{"formula": "alpha-SrSiO3", "sg": "C2/c", "case": "+2.4% biaxial strain in the (001) plane", "experiment": "unstrained SrSiO3 (C2/c): static permittivity = 7 (approximate value)", "xc": "r²SCAN", "static dielectric constant ε0": 7.6}
{"formula": "CdZn3Te4", "sg": "P-4m2", "case": "+1.6% biaxial strain in the (001) plane", "xc": "GGA-PBEsol", "remark": "doubtful", "static dielectric constant ε0": 11.9}
{"formula": "ordered GaP₀.₇₅As₀.₂₅", "sg": "#156", "case": "ε_biax = +1% in the (112̄0) plane", "xc": "r²SCAN", "static dielectric constant ε0": 11.7}
{"formula": "Mg₃Cd₃HfO₈", "sg": "#12", "xc": "GGA-PBEsol", "remark": "doubtful", "static dielectric constant ε0": 23.9}
{"formula": "ordered Mg₀.₅Cd₀.₅Se", "sg": "#8", "case": "at 1 gigapascals", "xc": "GGA-PBEsol", "static dielectric constant ε0": 8.6}
{"formula": "Ca₃SnF₂", "sg": "#63", "case": "+1.6% biaxial strain in (001), no Poisson relaxation", "xc": "GGA-PBEsol", "remark": "doubtful", "static dielectric constant ε0": 26.0}
{"formula": "Cs2GaF5", "sg": "P4/mmm", "xc": "GGA-PBEsol", "static dielectric constant ε0": 6.6}
{"formula": "MgCdZn₃S₅", "sg": "#160", "case": "uniaxial strain ∥ [11̄00]: +1%", "xc": "GGA-PBEsol", "static dielectric constant ε0": 8.8}